DFT results

PET-OMat-S+D3(BJ) (machine-learned potential) predicts that Sb at the S position (Sb_S) (site 2 of 2) in scandium(III) sulfide (Fddd, #70) (1/24 substitution) has a substitution energy of 3.60 eV.
SevenNet-l3i5 (machine-learned potential) gives Mn at the Ti position (Mn_Ti) in GaNb6Ti (Amm2, #38) (1/4 substitution) a substitution energy of 0.70 eV.
PBEsol gives Mg substituting for In in ScIr2In (Fm-3m) (1 in 8) a substitution energy of -0.37 eV.
r²SCAN+rVV10 gives Ni at the Pt position (Ni_Pt) (next to 5 Al and 7 Pt) in Al3Pt5 (Pbam, #55) (1/20 substitution) a substitution energy of 0.48 eV.
r2SCAN gives Si substituting for N (site 2 of 4) in In3N2P (P1) (1 in 16) (remark: doubtful) a substitution energy of 1.64 eV.
r2SCAN gives Al substituting for B (site 1 of 3) in YB4 (P4/mbm) (1 in 32) a substitution energy of 5.20 eV.
HSE06 predicts that Rh at the Ni position (Rh_Ni) in B20 nickel monosilicide (P213, #198) (1/16 substitution) has a substitution energy of -1.24 eV.
r2SCAN gives Cl at the I position (Cl_I) (3-fold site) in NbRb2Br2I4 (C2/m, #12) (1/16 substitution) a substitution energy of -0.85 eV.
N12 gives Hf at the In position (Hf_In) (site 2 of 2) in In3Te4 (R-3m, #166) (1/12 substitution) (remark: doubtful: it includes the strain energy of another functional's geometry) a substitution energy of -0.84 eV.
PBEsol predicts that Au at the Ag position (Au_Ag) (site 2 of 5) in Ag10LaSr (Pmmm, #47) (1/20 substitution) has a substitution energy of -0.42 eV.
BEEF-vdW gives O at the F position (O_F) (site 2 of 3) in sodium hexafluoronickelate(III) (P21/c, #14) (1/24 substitution) (remark: doubtful: it includes the strain energy of another functional's geometry) a substitution energy of 2.90 eV.
r2SCAN gives Ti substituting for Zr (site 2 of 2) in Zr2Ta2WC5 (Cm) (1 in 6) a substitution energy of 0.19 eV.
PET-OMAD-S (machine-learned potential) predicts that Li at the Mg position (Li_Mg) (next to 2 Ca and 10 Mg) in HfMg14Ca (P-6m2, #187) (1/28 substitution) has a substitution energy of 0.00 eV.
PBEsol gives As substituting for Si in high-pressure clinoenstatite (MgSiO3) (C2/c) (1 in 8) a substitution energy of 6.22 eV.
PBEsol gives Ag at the Hg position (Ag_Hg) (site 2 of 2) in Hg2GeTe4 (I-4, #82) (1/10 substitution) a substitution energy of 0.48 eV.
SevenNet-l3i5 (machine-learned potential) predicts that Pb substituting for Sc (site 1 of 2) in Sc2Se3 (C2/c) (1 in 12) has a substitution energy of 3.72 eV.
SOGGA gives Os at the Ru position (Os_Ru) in Ru2MgGe2 (I4/mmm, #139) (1/10 substitution) (remark: doubtful: it includes the strain energy of another functional's geometry) a substitution energy of 0.74 eV.
PBEsol predicts that Nb at the Ta position (Nb_Ta) in D022 Pd3Ta (I4/mmm, #139) (1/9 substitution) has a substitution energy of 0.21 eV.
MACE-MPA-0 (machine-learned potential) gives Al at the Hg position (Al_Hg) in HgKC2N2I (Cmcm, #63) (1/6 substitution) (remark: doubtful: it relaxed to a cell whose proportions differ from the given one's by over 8%) a substitution energy of -1.49 eV.
PBEsol predicts that Cl at the O position (Cl_O) (site 1 of 6) in potassium sodium niobate (Pm, #6) (1/24 substitution) (remark: doubtful) has a substitution energy of 2.12 eV.
BLYP predicts that Ru at the Ir position (Ru_Ir) (8-fold site) in Al4NiPtIr2 (P4mm, #99) (1/8 substitution) (remark: doubtful: it includes the strain energy of another functional's geometry) has a substitution energy of 0.26 eV.
r²SCAN+rVV10 gives Cr at the Al position (Cr_Al) in rhombohedral AlBiO3 (R3c, #161) (1/8 substitution) (remark: doubtful: it includes the strain energy of another functional's geometry) a substitution energy of 2.26 eV.
MS0 gives Ge at the Al position (Ge_Al) in AlRhY4 (F-43m, #216) (1/4 substitution) (remark: doubtful: it includes the strain energy of another functional's geometry) a substitution energy of -0.37 eV.
PBEsol gives Br substituting for C in Ti3AlC (R-3m) (1 in 7) a substitution energy of 4.53 eV.
r²SCAN+SOC gives Mg at the Na position (Mg_Na) (site 1 of 2) in PbAgNa2Cl6 (R3, #146) (1/8 substitution) a substitution energy of -1.84 eV.
HSE06 predicts that Cr at the Zr position (Cr_Zr) in scheelite-type zirconium silicate (1/8 substitution) (remark: doubtful: it includes the strain energy of another functional's geometry) has a substitution energy of 8.05 eV.
HSE06 gives Al at the Fe position (Al_Fe) in cubic FeBaO3 (1/7 substitution) (remark: doubtful: it includes the strain energy of another functional's geometry) a substitution energy of -2.96 eV.
HSE06+D3(BJ) gives Re at the Mo position (Re_Mo) (site 4 of 4) in ordered MoS1.75Te0.25 (P3m1, #156) (1/12 substitution) (remark: doubtful: it includes the strain energy of another functional's geometry) a substitution energy of 1.37 eV.
r2SCAN predicts that W substituting for Mn (next to 7 Al and 5 Mn) in γ2-Mn5Al8 (R3m) (1 in 10) (remark: doubtful) has a substitution energy of 0.21 eV.
r2SCAN gives P at the N position (P_N) in RhTi2N (R-3m, #166) (1/7 substitution) a substitution energy of 3.49 eV.
r²SCAN+rVV10 gives Bi at the Zn position (Bi_Zn) in wurtzite zinc telluride (P63mc, #186) (1/18 substitution) a substitution energy of 2.78 eV.
PET-OMAD-S (machine-learned potential) gives P at the Sb position (P_Sb) in SnSbTe3 (P21/m, #11) (1/8 substitution) (remark: doubtful: it includes the strain energy of another functional's geometry) a substitution energy of 0.78 eV.